Computed values

crystal & space group & case & observed & method & remark & E$_{surf}$ [J m-2] \\
\hline
(11-20)-oriented CoNi$_{2}$Si$_{6}$ surface & #164 & film 7.6 angstroms in thickness & - & PBE & - & 1.33 \\
(100)-oriented Al$_{4}$CuRu surface & #97 & film 5.9 angstroms in thickness & - & PBEsol & - & 1.86 \\
(0001)-oriented TiW$_{4}$ surface & #166 & film 13.8 angstroms in thickness & - & PBEsol & doubtful: it includes the strain energy of another functional's geometry & 3.54 \\
Co2Cu2Al & Imm2 & (110) surface, 8.3 Å film & - & EAM (force field) & - & 1.55 \\
hcp Zn & P63/mmc & (10-10) surface, 9.1 Å film & Zn (P63/mmc): mean surface energy 0.83 J/m² (solid at melting point) & PET-OMat-S (machine-learned potential) & - & 0.50 \\
ErTaO4 & I-4m2 & (100) surface, 4.0 Å film & - & SevenNet-l3i5 (machine-learned potential) & - & 0.59 \\
L11 PtCu & R-3m & (11-20) surface, 6.8 Å film & - & r2SCAN & doubtful: it includes the strain energy of another functional's geometry & 2.06 \\
(110)-oriented Cu$_{2}$NiPt surface & #25 & film 4.2 angstroms in thickness & - & EAM (force field) & doubtful & 2.09 \\
(10-10)-oriented CInZr$_{2}$ MAX phase surface & - & film 8.7 angstroms in thickness & - & r2SCAN & doubtful: it includes the strain energy of another functional's geometry & 2.27 \\
LiBeAs & P4/nmm & (100) surface, 7.5 Å film & - & MACE-MPA-0 (machine-learned potential) & - & 0.63 \\
(11-20)-oriented wurtzite magnesium telluride surface & - & film 20.5 angstroms in thickness & - & MACE-MPA-0 (machine-learned potential) & - & 0.29 \\
(111)-oriented δ-titanium hydride surface & - & film 10.2 angstroms in thickness & - & MACE-MPA-0 (machine-learned potential) & - & 1.42 \\